Calculated properties

1. NH₃ adsorbed on a freestanding graphene sheet, coverage 0.77 per nm², intact: r2SCAN+rVV10 shortest nonbonded distance from H of the adsorbed species to C of the substrate surface 2.86 Å, largest N-H bond length change, adsorbed minus free molecule 0.001 Å